Calculated properties

gaseous Si(CH2SiMe3)F3, name: trifluoro(trimethylsilylmethyl)silane by binary-encounter-Bethe (BEB) theory on Hartree-Fock orbitals with an ωB97M-V threshold (remark: this method missed its lab check) -> maximum total EI cross section 18.5 Å²
YCl3 + HN(CH3)2 → Y(N(CH3)2)Cl2 + HCl (protonolysis, gas phase) by CCSD(T)//ωB97X-D3(BJ) (remark: the same calculation in ωB97M-V missed its lab check on transition metals' reaction enthalpies) -> heat of reaction ΔH at 298 K 102.2 kJ/mol
β-Si3N4(0001) with NH2 at 6.0 × 10¹⁴ cm⁻² and NH at 6.0 × 10¹⁴ cm⁻², reaction N-H* + N-AlMe(OiPr)* → (N)2Al(OiPr)* + CH4 (later ligand exchange; following N-H* + AlMe2(OiPr) → N-AlMe(OiPr)* + CH4; the grafted Al is bonded to one N and two NH2 of the surface), slab area 1.50 nm² per cell by RPBE//r²SCAN+rVV10 (remark: not checked against measurements) -> reaction energy to the separated products, at the best site found -1.36 eV
clean TiC(100) surface with an adsorbed Pd_3 cluster, lowest-energy structure lying parallel to the surface by r²SCAN+rVV10 -> r_min(Pd-Pd) within the cluster 2.74 Å, min. distance to a surface carbon atom 1.96 Å, total Bader charge of the cluster -0.56 e, cluster-projected net spin moment, Hirshfeld scheme 0.0 μ_B, energy to detach the cluster from the support with its shape held frozen (positive if bound) 9.06 eV
reaction Cu(dmap)2* → Cu(dmap)* + dmap* on Al-terminated θ-CuAl2(001), dmap: 1-dimethylamino-2-propoxide by harmonic transition-state theory on RPBE//rev-vdW-DF2 -> log10 of the reverse rate coefficient in s⁻¹ per surface site at 300 °C, for unit coverages of the reacting species 2.6
bixbyite In2O3 (space group Ia-3, #206), nitrogen at the oxygen position, charge +2, spin 1/2, about C1 symmetry, nucleus: O with 4 In at 2.09 to 2.29 Å, 3.23 Å from the atom with the most spin by r²SCAN on HSE06 geometries -> oxygen-17 quadrupole coupling constant (QCC) -1.37 MHz, atomic spin population (Voronoi partitioning) 0.029 electrons
Li/P co-doped rocksalt AlN with 16.7% Li and 16.7% P on the cation sites, no applied stress, one SQS realization with cell contents Al32Li8P8N48 by r²SCAN+rVV10 -> volume/cation 16.81 Å³
splitting of surface-bound Si3H8 into adsorbed SiH3SiHSiH3 and one hydrogen adatom on the silicon-terminated (110) face of Mo3Si precovered with 8.9 chlorine atoms per square nanometer, cell cross-section 1.35 nm^2 by harmonic transition-state theory on RPBE//rev-vdW-DF2 (remark: the layer rearranges into a higher form than its reference, and a lower one may exist; the saddle has no imaginary mode on a rigid slab; the barrier may be too low, as DFT didn't follow the whole path; the saddle is mainly another motion than the bond's breaking) -> log10 of the reverse rate coefficient in s⁻¹ per surface site at 300 °C, for unit coverages of the reacting species -3.4
SiH3Cl* → SiH2Cl* + H* step on CsCl-type RuSi(110) with Ru/Si termination and a PF3 precoverage of 3.1 nm⁻², cell cross-section 0.97 nm^2 by harmonic transition-state theory on optB88-vdW//rev-vdW-DF2 (remark: the same calculation in rev-vdW-DF2 missed its lab check on clean surfaces' barriers; it may split as it lands) -> log10(k1/s⁻¹), forward step, T = 200 °C 11.0, log10(k1/s⁻¹), forward step, T = 300 °C 11.4, log10(k1/s⁻¹), forward step, T = 400 °C 11.7
an O vacancy near the interface of amorphous Al2O3 on monolayer MoS2, 6.2 Å into the amorphous Al2O3 from interface 1, total charge 0, reaction: the O vacancy + H2 → 2 H on its cations by HISS (remark: one path at one site in one model; may include a change elsewhere in the stack; the climb out of an intermediate well exceeds this barrier; more than one step, with one saddle converged; not checked against measurements) -> barrier for the forward reaction 0.19 eV
hexagonal SiC (space group P6_3mc, #186), 6H, (0001)[1-100] shear, all other stress components relaxed by r2SCAN -> relative volume change at 1.4% shear strain 0.0 %, relative volume change at 3.5% shear strain 0.0 %, relative volume change at 7% shear strain 0.0 %, relative volume change at 10.5% shear strain -0.1 %, relative volume change at 14% shear strain -0.1 %, relative volume change at 17.5% shear strain -0.3 %
free-standing ZrO2 slab (parent phase: monoclinic P21/c, orientation: (001), cation layers: 6), 2×1 supercell, non-passivated, 1 Ta_Zr and 1 N_O in each 54 Å² cell, dopants placed in the outermost cation layer by r²SCAN+rVV10 (remark: not checked against measurements) -> mean change on doping in the bond vectors of cation layer 1, counted from the face near the dopants 0.09 Å, mean change on doping in the bond vectors of cation layer 2, counted from the face near the dopants 0.05 Å, mean change on doping in the bond vectors of cation layer 3, counted from the face near the dopants 0.02 Å, mean change on doping in the bond vectors of cation layer 4, counted from the face near the dopants 0.01 Å, mean change on doping in the bond vectors of cation layer 5, counted from the face near the dopants 0.00 Å, mean change on doping in the bond vectors of cation layer 6, counted from the face near the dopants 0.00 Å
ZnO:Cd (8.33 cat%), layered hexagonal structure with the layers fixed flat, lattice-matched in plane to wurtzite (0001), biaxially strained by +1%, one SQS supercell (Zn44Cd4O48) by PBEsol (remark: not checked against measurements) -> a-axis lattice parameter 3.292 Å, c lattice parameter 4.847 Å
O vacancy near the polar 4H-SiC/SiO2 interfaces (model 3), 1.9 Å into the amorphous SiO2 from interface 1, the Si face, (0001), of 4H-SiC against SiO2, total charge 0, reaction: Si-Si + H2 → Si-H + H-Si by r2SCAN (remark: one path at one site in one model; not checked against measurements) -> saddle-point energy relative to the neutral site and H2 at infinite separation 1.78 eV, final-state energy relative to the isolated neutral site and gas-phase H2 -0.81 eV
(100)-oriented orthorhombic Hf0.5Zr0.5O2 on amorphous SiO2, Si atom (bonded to 3 O at 1.60 to 1.68 Å and 1 Si at 2.34 Å; 3.3 Å from the defect's centre; 1.2 Å into the amorphous SiO2 from the interface) at an O vacancy with added Cl (charge -1; 0.1 Å into the amorphous SiO2 from the interface) in a stack by HSE06 ΔSCF (remark: atoms' shifts narrowly missed their lab check; one small model of the interface; the alloy is an ordered stand-in; includes a wider rearrangement of the stack; atoms move off their sites; the frozen core made Si's shifts 12% too large in test molecules) -> Si 2p core-level shift relative to the same atom in the defect-free structure -1.03 eV
amorphous In-Ga-Zn-O (In:Ga:Zn = 5:1:6), In atom (bonded to 5 O at 2.07 to 2.28 Å), defect-free, melt-quenched sample 6 by HSE06 on r²SCAN geometries (remark: such values missed their lab check, which had only other elements; a learned potential made the glass) -> ¹¹⁵In quadrupolar coupling constant C_Q 301 MHz
tetragonal ZrSiO4 (space group I4_1/amd, #141), hydrogen interstitial defect adjacent to aluminum at the silicon position, charge 0, C1 symmetry, local vibrational mode: the 2nd highest of 4, a bend or wag of H across its bond to O by r2SCAN (remark: may lie within the host's longitudinal optical band) -> mode kinetic energy fraction on the defect H 0.89, modal KE fraction (O neighbour, 0.98 Å from defect H) 0.04, angle between the c axis and the displacement of the defect H atom 74 °
ZnSe (F-43m) with Cl on 3.12% of the Se sites (6.9×10²⁰ cm⁻³), periodic array of neutral dopants, at the undoped r2SCAN lattice, no spin-orbit coupling by TASK on r²SCAN geometries (remark: not checked against measurements) -> height of the Fermi level above the conduction band bottom for rigid-band doping of the pure crystal to the same free-electron density 1.035 eV, D(EF) for rigid bands of the pure host at matched electron density 2.1e+21 per eV per cm³
PtAl2 (space group Fm-3m), Cd migration by the vacancy mechanism, on Al's site, paired with a vacancy of Al by PBEsol on r²SCAN geometries (remark: the same calculation in r2SCAN missed its lab check) -> extrinsic diffusion activation energy (fixed vacancy concentration) 0.79 eV
HfO2 film on the Ge(001) substrate, Ge atom (bonded to 3 Ge at 2.50 to 2.54 Å; 0.0 Å from the defect's centre; 0.2 Å into the Ge from the interface) at a Ge dangling bond (backed by three Ge) (charge -1; 0.2 Å into the Ge from the interface) in a stack by HSE06 ΔSCF (remark: atoms' shifts narrowly missed their lab check; one small model of the interface; includes a wider rearrangement of the stack) -> Ge 2p core-level shift relative to the same atom in the defect-free structure -0.84 eV
W on Si's site near the interface of pseudomorphic Si0.75Ge0.25 on Si(001), 2.1 Å into the Si0.75Ge0.25 from interface 1, at a site bonded to 4 Si by r2SCAN (remark: one site in one model) -> 0/-1 trap level above the Si0.75Ge0.25 valence band edge 0.52 eV
α-quartz SiO2 (space group P3_221, #154), oxygen vacancy adjacent to carbon at the silicon position, total magnetization (μB): 1 for q = -1, 0 for q = -2 by HISS (remark: it has rearranged away from the named sites; such values missed their lab check) -> photoluminescence linewidth at 0 K for recombination of a valence-band hole with the defect in charge state -2 0.64 eV
monoclinic ZrO2 (space group P21/c), Cl on O's site, on the O site with 3 Zr neighbours at a mean 2.09 Å, net spin 1 μB at charge +2 and 0 μB at charge +1 by r2SCAN (remark: one charge is never the lowest (negative U); one charge would lose its carrier to a band; such barriers missed their lab check, and real ones can be far lower) -> classical electron trapping barrier from configuration-coordinate potential energy curves, defect charge +2 before capture 2.25 eV
SiO2/Si0.75Ge0.25(110) system with the in-plane lattice parameter fixed to that of Si, O atom (bonded to 2 Si at 1.61 to 1.68 Å with an angle of 140°; 3.3 Å from the defect's centre; 0.8 Å into the amorphous SiO2 from the interface) at a Si dangling bond (backed by three Si, a centre of the Pb family) (charge -1; 0.5 Å into the Si0.75Ge0.25 from the interface) in a stack by HSE06 (remark: one small model of the interface) -> ground-state intrinsic atomic orbital (IAO) charge on the oxygen atom -0.91 e
hydroxyl-terminated hexagonal La2O3(0001) with a surface OH density of 10.0 nm⁻², F atom (bonded to Mo; accepting an H bond from O; one of 4 alike) of intact adsorbed MoF6, surface coverage 0.83 nm⁻² by HSE06 ΔSCF on r²SCAN+rVV10 geometries (remark: its lab check passed, but had no case like this; one of several forms of this termination; the surface is metastable, as it has a lower form; a bond of the surface opens; a little less sure, as it converged slowly) -> F 1s core-level binding energy (CLBE, from the surface's pre-adsorption vacuum level, aligned to one measured peak) 688.64 eV
hydroxylated rutile SnO2(110), with 4.7 terminal OH and 4.7 bridging OH per nm², reaction O-ZnMe* + H2O → O-Zn(OH)* + CH4 (co-reactant's ligand exchange; following O-H* + ZnMe2 → O-ZnMe* + CH4; the grafted Zn is bonded to one O and one OH of the surface), 1.29 nm² cell by RPBE//r²SCAN+rVV10 (remark: r2SCAN+rVV10 missed its lab check on barriers; sensitive to the slab's thickness) -> activation barrier relative to the adsorbed state 1.17 eV, TS energy vs. separated reactants 0.92 eV
NiSi (space group Pnma), As-O pair (As on Si's site and O off-centre on a vacant Ni site), MnP type structure, 96-site supercell by RPBE on rescaled r²SCAN geometries (remark: not checked against measurements; may include binding to the vacancy beside O) -> binding energy of the lowest-energy configuration found (positive = attractive) 0.482 eV
HfZrO4 (space group Pc, #7), lanthanum at the zirconium position adjacent to fluorine at the oxygen position, ferroelectric orthorhombic phase with alternating (001) planes of Hf and Zr, q = +1, S = 1/2, at the O site neighboring 2 Hf and 1 Zr at 2.11 Å on average, near-C1 symmetry by DD-PBE0 on HSE06 geometries (remark: a lower, rearranged state exists) -> total net spin on fluorine atoms 0.00 electrons, total net spin on hafnium atoms 0.00 electrons, total net spin on lanthanum atoms 0.03 electrons, total net spin on oxygen atoms 0.99 electrons, total net spin on zirconium atoms -0.02 electrons
polar orthorhombic (Pca21) Hf0.5Zr0.5O2 with Sn on 6.25% of the cation sites, (111)-oriented film at -2% epitaxial strain, biaxial, one Hf15Zr15Sn2O64 special quasirandom structure, uniform switching in which polar layers become spacers and vice versa by r²SCAN+rVV10 (remark: not checked against measurements) -> barrier height for polarization switching 48.2 meV per formula unit, relative energy of the reversed state (initial state = 0, dopants not redistributed) -0.3 meV per formula unit, spontaneous polarization Ps (half the switched charge along c) 57.0 μC cm⁻², Ps (⊥ film plane) 34.0 μC cm⁻²
GaN(10-10), with one NH2 on each top Ga and one H on each top N, surface Ga atom (bonded to 3 N, and to N of the adsorbate; 1.8 Å below the adsorbate-free surface's top heavy atom) beside the adsorbed product of the step NH2* + N2H4 → NHNH2* + NH3, coverage 1.01 per nm² by HSE06 ΔSCF on r²SCAN+rVV10 geometries (remark: its lab check passed, but had no case like this; the product may have lower forms) -> EB(Ga 2p3/2) − EB(substrate Ga 2p3/2) 0.10 eV
germanium (100)-(2×1) with a single iodine on each dimer atom, etch step (*Ge)2(*GeI)GeI + H2O(g) + H2O(g) → (*Ge)2(*GeI)Ge(OH) + HI(g) + H2O(g) (H2O replacing I, with a second H2O as the proton's relay), 1.28 nm^2 surface supercell by r²SCAN+rVV10 -> new Ge–O bond length in the product 1.77 Å
AlH2(N(CH3)2) adsorbed on Al/Cu-terminated η2-CuAl(001) (axes b < c < a) by r²SCAN+rVV10//rev-vdW-DF2 (remark: the same calculation in rev-vdW-DF2 missed its lab check) -> E_ads (negative if bound) -2.90 eV, E_f (vs. Al(s), CH4(g), NH3(g), H2(g)) -0.16 eV